Computed values

At the r²SCAN+rVV10 level, a surface Hf atom (bonded to 7 O and F; 5.5 Å below the adsorbate-free surface's top heavy atom) beside intact adsorbed AlMe3 on fluorinated monoclinic HfO2(-111), with 18.3 F per nm² (coverage 0.76 per nm²) (remark: the surface is metastable, as it has a lower form; partly dissociated, with a bond stretched by over 18%; at best metastable, as a reacted form is lower; a bond of the surface opens) shows a shortest Hf-O bond distance of 2.05 angstrom, a longest Hf-O bond distance of 2.21 angstrom and an interatomic distance between bonded Hf and F atoms of 2.51 angstrom.
At the HSE06 (partly with r²SCAN force constants) + T-matrix and Boltzmann transport level, a tantalum-on-carbon substitution in 4H-silicon carbide (4H polytype, C k site, charge state +3, off-site Ta resembling an interstitial-vacancy pair, free-carrier scattering neglected, defect concentration 1×10²⁰ cm⁻³, directionally averaged) (remark: the same calculation in r2SCAN missed its lab check on dopants that give free carriers; the defect's scattering is probably a little low; from a small supercell, whose images affect the defect strongly) shows a κ_lat at 300 K with boundary scattering (L = 20 nm) of 19.4 W/m·K, a κ_lat at 300 K with boundary scattering (L = 100 nm) of 32.3 W/m·K and a κ_lat at 300 K with boundary scattering (L = 1000 nm) of 45.2 W/m·K.
According to HSE06 ΔSCF on r²SCAN+rVV10 geometries, an Al atom (bonded to 3 Cl, and to F of the surface) of intact adsorbed AlCl3 on β-Si3N4(0001) with 6.0 F and 6.0 NH per nm² (adsorption density 0.67 nm⁻²) (remark: its lab check passed, but had no case like this; its calibration, in a metal, may not carry over) has a BE(Al 2p3/2) relative to E_vac of the surface prior to adsorption (single-line experimental calibration) of 80.96 eV.
According to HSE06 on r²SCAN geometries, an O atom (bonded to 1 In and 2 Ga at 1.85 to 2.22 Å) in amorphous In-Ga oxide (In:Ga = 1:2) (defect-free, quenched sample 3) (remark: such values missed their lab check; a learned potential made the glass) has a ¹⁷O quadrupole coupling C_Q (eQV_zz/h) of 4.62 MHz.
At the HISS level, Ge on Al's site next to a vacancy of O in α-Al2O3 [R-3c] (net spin 0 μB at charge -1 and 1 μB at charge -2) (remark: the carrier changes its orbital on the way; one vibration describes it poorly; such barriers missed their lab check, and real ones can be far lower) shows a classical barrier to electron trapping by the defect in charge state -1, from configuration-coordinate curves of 0.00 eV and a Marcus barrier height for electron trapping at the defect with charge -1 of 0.02 eV.
According to r²SCAN+rVV10, the reaction P-O + HBr → P-Br + H-O of one molecule with one P-O bond in borophosphosilicate glass (BPSG) with 3 B and 2 P atoms per 14 Si atoms (Si28B6P4O75 cell) (at one 1.58 Å bond picked for a low transition state and for a low product, with the attacked P bonded to 4 O, and the leaving O to 1 P and 1 Si at an angle of 137° to the bond, at the transition state) (remark: the glass is a bond-switching model; other bonds change too; the highest of 2 saddles; a higher saddle may lie on the way) has a ν_imag (rest of the glass frozen) of 179 cm⁻¹, a P(attacked)–O(leaving) distance of 2.25 angstrom, a d(P–Br) between the attacked atom and the Br from the molecule of 2.23 angstrom, a Br–H distance (Br from the molecule, H the transferred atom) of 3.76 angstrom and a leaving O–transferred H separation of 1.65 angstrom.
According to DFT (r2SCAN), a Ga atom (bonded to 4 O; 2.67 Å from the defect) at an O vacancy (charge 0; the missing O was bonded to 2 Ga; nearest metals Ga at 1.4 Å, Ga at 1.6 Å, Ga at 2.7 Å, Ga at 3.6 Å and Ga at 3.6 Å) in amorphous form of Ga2O3 (remark: such values missed their lab check; a learned potential made the glass; the sign means little, as η is near 1) has a ⁷¹Ga quadrupolar coupling constant C_Q of -21.0 MHz and a quadrupolar asymmetry parameter η_Q of 0.95.
According to r²SCAN+rVV10, the ligand transfer O* + SO2Cl2 → O-SO2Cl* + Cl*, which hands Cl to a top Y atom (originally bonded to 5 O) on clean Y2O3(111) slab with the bixbyite structure (1.94 nm² surface cell) (remark: not checked against measurements) has a pre-reaction adsorption energy, negative for a bound state of -1.13 eV and a reaction energy from the separated reactants to the product of -2.40 eV.
At the r²SCAN on r²SCAN+rVV10 geometries level, an O atom (bonded to C and Hf, and to Si of the surface) of intact adsorbed Hf(OMe)4 on amorphous SiO2 surface at a coverage of 4.1 F atoms per nm² (adsorption density 0.69 nm⁻²) (remark: one small patch, and a learned potential made the glass; the surface is metastable, as it has a lower form; at best metastable, as a reacted form is lower) shows a ground-state Bader charge of O of -1.36 e, an atoms-in-molecules (AIM) charge on O with the core vacancy present and its charge counted of -0.79 e and an extra electrons in the adsorbate's Bader volumes with the core hole relative to the ground state (overestimate of charge transfer) of 0.14.
At the DD-r²SCAN level, an iron-on-aluminum substitution in rhombohedral LAO [R-3c] (spin magnetic moments of 5 and 4 μB in charge states 0 and -1, respectively) (remark: such values missed their lab check) shows a Franck–Condon shift d_FC in charge state 0, from the geometry of charge state -1 of 1.06 eV, a Huang–Rhys S of the final charge state 0 after a vertical transition at the geometry of charge state -1 of 22, a 1D effective phonon energy ħΩ, charge 0, 0/-1 CCD of 40 meV, a Franck–Condon shift d_FC in charge state -1, from the geometry of charge state 0 of 1.04 eV, a Huang–Rhys S of the final charge state -1 after a vertical transition at the geometry of charge state 0 of 23 and a 1D effective phonon energy ħΩ, charge -1, 0/-1 CCD of 39 meV.
At the DFT (PBEsol) level, one Fe atom adsorbed on bare β-Mo2N-type tetragonal W2N(001) (reactive adsorption included) (remark: the same calculation in r2SCAN+rVV10 missed its lab check; it reacts with the surface, and a lower structure may well be missing; the surface is metastable, as it has a lower form) shows a single-atom adsorption strength relative to the gas-phase atom (higher = more strongly bound) of 5.70 eV.
At the LAK on r²SCAN geometries level, beryllium-doped GaAlAs2 (P-4m2) containing 3.4×10²⁰ cm⁻³ of substitutional Be_Ga (3.12% of that sublattice) (ordered alloy phase, periodic dopants in the neutral charge state, undoped r2SCAN lattice vectors, spin-orbit effects omitted) (remark: not checked against measurements) shows a valence-band shift ΔE_v relative to the undoped crystal, aligned at the host cores of 0.037 eV, a valence-band-edge spectral weight after doping of 99 %, a beryllium character of the valence band edge of 0.5 %, a dopant-induced CB edge shift (host-core reference) of 0.037 eV, an unfolded spectral weight of the conduction band minimum of 98 % and a Be character of the CBM of 0.3 %.
At the HISS level, F_i point defect near the interface of a-HfO2 on a-InGaZn4O7 (4.6 Å inside a-HfO2 from interface 1, Hf coordination number 2 (q = +1) and 3 (q = -1)) (remark: one site in one model; a metastable level in HSE06; includes a wider rearrangement of the stack; involves a charge at which the stack's own anions bond to each other; its depth differs with its charge; the same calculation in HSE06 missed its lab check) shows a thermodynamic charge-state transition energy (+1/0) measured from the valence band top of amorphous InGaZn4O7 of 2.12 eV.
According to TASK, substitutional nitrogen (N_O) with additional fluorine near the a-Al2O3/a-InGaZnO4 heterointerface (d_int = 6.5 Å (in a-InGaZnO4, from interface #1)) (remark: one site in one model; a metastable level in HSE06; includes a wider rearrangement of the stack; an unsure charge correction; its depth differs with its charge; the same calculation in HSE06 missed its lab check) has a thermodynamic charge-state transition energy (+6/+5) measured from the valence band top of amorphous InGaZnO4 of 1.47 eV.
According to hybrid DFT (HSE06), Mn on Ga's site next to Sc on Ga's site in wurtzite GaN [P63mc] (charge 0, spin 2, about Cs symmetry, nucleus: Sc with 4 N at 2.05 to 2.09 Å, part of the defect, 3.17 Å from the atom with the most spin) (remark: transition-metal guests' couplings missed their lab check) has a ⁴⁵Sc HFC principal component A_ii (smallest by absolute value) of -0.34 MHz, a ⁴⁵Sc A-tensor principal component of intermediate magnitude of 0.58 MHz, a ⁴⁵Sc A-tensor principal component of largest magnitude of 1.84 MHz and a ⁴⁵Sc contact hyperfine coupling due to core spin polarization of -0.26 MHz.
According to PBEsol ΔSCF on HSE06 geometries, an In atom (bonded to 3 O at 2.04 to 2.13 Å and 1 N at 2.31 Å; bonded to the added N; 5.9 Å into the amorphous InGa3Zn2O8 from the other interface) at an O vacancy with added N (charge +1; 6.7 Å into the amorphous InGa3Zn2O8 from the interface) in a stack of non-crystalline HfO2 layer over a non-crystalline InGa3Zn2O8 underlayer (remark: atoms' shifts narrowly missed their lab check; one small model of the interface; includes a wider rearrangement of the stack) has an In 3d core-electron binding energy shift (ΔCEBE), zeroed at the interior average of the amorphous InGa3Zn2O8 film without the defect of 0.24 eV, an initial-state term of the In 3d XPS chemical shift, measured from the mean peak position within the amorphous InGa3Zn2O8 layer of the model without the defect of 0.36 eV and a screening contribution to the In 3d binding-energy shift with respect to the average inside the a-InGa3Zn2O8 without the defect of -0.12 eV.
According to hybrid DFT (HSE06), Zn_i at the a-SiO2/a-InGaZnO4 interface (model no. 2) (0.7 Å inside a-SiO2 from interface 1, O coordination number 4 (q = +2) and 4 (q = 0)) (remark: one site in one model; a metastable level; includes a wider rearrangement of the stack; this method missed its lab check; includes rebonding) has a vertical CTL (+1 → 0) referenced to the VBM of a-InGaZnO4 of 3.25 eV, an E_relax after vertical transition (+1 → 0) of 1.22 eV, a vertical CTL (0 → +1) referenced to the VBM of a-InGaZnO4 of 0.67 eV, an E_relax after vertical transition (0 → +1) of 1.35 eV and a ΔQ (+1/0) of 15.6 amu^½ Å.
According to harmonic transition-state theory on RPBE//rev-vdW-DF2, the surface reaction CH3OH(ads) → CH3(ads) + OH(ads) on CH2CHCH2-covered Ir(111) (2.9 CH2CHCH2 per nm²) (surface cell area 1.03 nm²) (remark: the program warned about an electronic state; a lower path, on which other bonds change too, may exist; the reactant is unbound in this method, so this means little) has a log₁₀ of the forward rate constant k_f (s⁻¹) at 200 °C of -13.0, a log₁₀ of the forward rate constant k_f (s⁻¹) at 300 °C of -8.6 and a log₁₀ of the forward rate constant k_f (s⁻¹) at 400 °C of -5.4.
According to DFT-LDA, vacancy-compensated Gd-doped ZrO2 in the antipolar Pbca structure, 12.5% Gd on cation sites, 3.12% V_O on O sites (in-plane lattice fixed to the polar phase's (111) plane at +2% biaxial strain, most stable orientation of this phase, one Zr28Gd4O62 special quasirandom structure) (remark: not checked against measurements) has a short lattice constant of the pseudocubic cell of 5.091 angstrom, an intermediate pseudo-cubic cell parameter of 5.144 angstrom and a longest pseudocubic lattice constant of 5.244 angstrom.
At the rev-vdW-DF2 level, CH3N(CH2)CH2/NiAl(100) (Al-terminated) (remark: this method missed its lab check) shows a formation energy referenced to gas-phase CH4, NH3 and H2 of 1.11 eV.
According to LAK on r²SCAN geometries, an O atom (bonded to 1 In and 3 Zn; 3.07 Å from the defect) at an O vacancy holding two H (charge +2; as one H on metal and a hydroxyl; the missing O was bonded to 2 In and 2 Zn; nearest metals Zn at 1.9 Å, Zn at 1.9 Å, In at 2.6 Å, In at 2.9 Å and Zn at 3.3 Å) in a-InZnO (In:Zn = 1:5) (remark: such values missed their lab check; a learned potential made the glass) has a ¹⁷O quadrupole coupling C_Q (eQV_zz/h) of 2.11 MHz.
According to r²SCAN+rVV10//rev-vdW-DF2, the reaction Mo(CH2CHCH2)Cp(CO)2* → Mo(cyclo[CCHCHCHCH])(CH2CHCH2)(CO)2* + H* on Mo(321) precovered with 10.8 O per nm² (surface cell area 1.67 nm²) (remark: the same calculation in rev-vdW-DF2 missed its lab check on clean surfaces' barriers; the barrier may be far too high, as the path may not begin at the reactant's lowest pose; any barrier to entering the layer is left out) has a transition-state energy relative to the gas-phase reactant of -0.20 eV.
According to HSE06 ΔSCF on r²SCAN geometries, a lanthanum-on-hafnium substitution paired with a nitrogen-on-oxygen substitution in HfZrO4 (HZO) [Pc] (polar orthorhombic phase, Hf and Zr in alternate (001) planes, charge 0, on the O site with 2 Hf at 2.12 to 2.24 Å and 2 Zr at 2.15 to 2.26 Å, atom: N with 1 O at 1.52 Å, 1 Hf at 2.14 Å, 2 Zr at 2.14 to 2.40 Å and 1 La at 2.50 Å, part of the defect) (remark: such values missed their lab check) has a ΔE_B(N 1s) relative to N_O (q = -1) of 3.08 eV.
At the DFT (r2SCAN) level, Mn_Ge at the 30° Shockley partial in Ge (germanium) [Fd-3m] (Burgers vector 1/6⟨112⟩, line along ⟨110⟩, glide plane (111), core structure: glide set, with its core atoms paired along the line, one defect per 16.1 Å of line) (remark: not checked against measurements) shows a charge transition level ε(0/-1) in the bulk, relative to the VBM of 0.13 eV and a charge transition level ε(-1/-2) in the bulk, relative to the VBM of 0.29 eV.